Simulation summary

Fm-3m CoSi2(111) on C2/m In2Si2O7(110) / r2SCAN+rVV10 / shortest distance across the interface 1.72 Å / interface dipole (ID) 0.95 eV
film of hexagonal holmium(101̄0) on cubic barium stannate (100) / r2SCAN+rVV10 / shortest distance across the interface 2.11 Å / interface dipole (ID) 2.11 eV
film of orthorhombic platinum silicide (100) on orthorhombic aluminum tetraoxycarbide (010) / r2SCAN+rVV10 / shortest distance across the interface 1.83 Å / interface dipole (ID) 0.25 eV
film of fcc silver(110) on skutterudite iridium triantimonide (110) / r2SCAN+rVV10 / shortest distance across the interface 2.63 Å
film of cubic TiW(110) [bcc (110)] on cubic antiperovskite Ca₃PN(110) / r2SCAN+rVV10 / shortest distance across the interface 1.91 Å / interface dipole (ID) 3.67 eV
film of orthorhombic iridium monosilicide (101) on cubic lead selenide (100) / r2SCAN+rVV10 / shortest distance across the interface 2.32 Å / interface dipole (ID) 0.82 eV
P-3m1 TiSe2(0001) on R-3m LaSb5O12(10-11) / r2SCAN+rVV10 / shortest distance across the interface 1.74 Å / interface dipole (ID) -1.37 eV
P4/nmm SnO(001) on Fddd BaAu2P4(001) / r2SCAN+rVV10 / shortest distance across the interface 2.49 Å
film of tetragonal tungsten disilicide (001) on rhombohedral IGZO(112̄0) / r2SCAN+rVV10 / shortest distance across the interface 1.69 Å / interface dipole (ID) 0.76 eV
Pnma Ir3Si4(100) on Pnnm InS(101) / r2SCAN+rVV10 / shortest distance across the interface 2.19 Å / interface dipole (ID) 0.66 eV
film of tetragonal molybdenum dioxide (001) on tetragonal Ca₄Sb₂O(001) / r2SCAN+rVV10 / shortest distance across the interface 2.31 Å / interface dipole (ID) 0.16 eV
film of hexagonal yttrium diboride (112̄0) on monoclinic Cu₂SiSe₃(010) / r2SCAN+rVV10 / shortest distance across the interface 1.89 Å / interface dipole (ID) -1.46 eV
film of fcc platinum(110) on orthorhombic scandium(III) telluride (001) / r2SCAN+rVV10 / shortest distance across the interface 2.54 Å / interface dipole (ID) 0.77 eV
film of δ-Ni₂Si(100) on monoclinic HZO(001) [ferroelectric hafnia (100)] / r2SCAN+rVV10 / shortest distance across the interface 1.90 Å / interface dipole (ID) -0.16 eV
film of cubic ScPd₃(111) on rhombohedral cesium oxide (0001) / r2SCAN+rVV10 / shortest distance across the interface 3.39 Å / interface dipole (ID) 2.92 eV
film of hexagonal zirconium(101̄1) on cubic LuNiSb(110) / r2SCAN+rVV10 / shortest distance across the interface 2.53 Å / interface dipole (ID) 0.22 eV
P63mc CdS(10-10) on F-43m SiC(100) / r2SCAN+rVV10 / shortest distance across the interface 1.78 Å
C2/m TiO(20-1) on Amm2 BaTiO3(100) / r2SCAN+rVV10 / shortest distance across the interface 1.97 Å / interface dipole (ID) -1.39 eV
film of Pu2C3-type yttrium sesquicarbide (100) on tetragonal hafnium oxide (001) / r2SCAN+rVV10 / shortest distance across the interface 2.08 Å / interface dipole (ID) -0.24 eV
film of B2 TiTc(110) on tetragonal calcium hydride iodide (001) / r2SCAN+rVV10 / shortest distance across the interface 2.75 Å / interface dipole (ID) 1.21 eV
film of tetragonal molybdenum disilicide (001) on scheelite-type zirconium germanate (001) / r2SCAN+rVV10 / shortest distance across the interface 1.62 Å / interface dipole (ID) -0.06 eV
film of hexagonal Ta₂AlC(0001) on orthorhombic InGaN₂(100) [wurtzite (11-20)] / r2SCAN+rVV10 / shortest distance across the interface 2.00 Å / interface dipole (ID) 1.49 eV
film of monoclinic Hf₂Te(001) on monoclinic niobium diarsenide (001) / r2SCAN+rVV10 / shortest distance across the interface 2.67 Å / work function difference (film minus the substrate) -0.53 eV
film of hexagonal tantalum disilicide (101̄0) on orthorhombic antimony trisulfide (100) / r2SCAN+rVV10 / shortest distance across the interface 2.17 Å / interface dipole (ID) -1.09 eV
film of cementite-type Cr₃C(010) on silicon carbide (110) (F4̄3m) / r2SCAN+rVV10 / shortest distance across the interface 1.80 Å / interface dipole (ID) -0.14 eV
film of trigonal platinum diselenide (0001) on cubic barium fluoride (111) / r2SCAN+rVV10 / shortest distance across the interface 3.07 Å / interface dipole (ID) 0.30 eV
film of hexagonal Ti₂AlC(0001) on orthorhombic GeAsSe(001) / r2SCAN+rVV10 / shortest distance across the interface 2.45 Å / interface dipole (ID) -0.27 eV
film of orthorhombic nickel monosilicide (001) on orthorhombic GeAsSe(001) / r2SCAN+rVV10 / shortest distance across the interface 2.38 Å / interface dipole (ID) -0.45 eV
film of δ-NbN(100) on rhombohedral Ba₃As₂O₈(011̄2) / r2SCAN+rVV10 / shortest distance across the interface 2.24 Å / interface dipole (ID) 1.38 eV
P63/mmc Ti2AlC(0001) on P42/mnm FeGa3(111) / r2SCAN+rVV10 / shortest distance across the interface 2.45 Å / interface dipole (ID) 0.53 eV
Fm-3m ZrC(100) on I-42m Cu2ZnSiTe4(001) / r2SCAN+rVV10 / shortest distance across the interface 1.92 Å / interface dipole (ID) -0.37 eV
film of hexagonal niobium gallium carbide (0001) on tetragonal AlInP₂(112) [zincblende (110)] / r2SCAN+rVV10 / shortest distance across the interface 2.47 Å / interface dipole (ID) 0.52 eV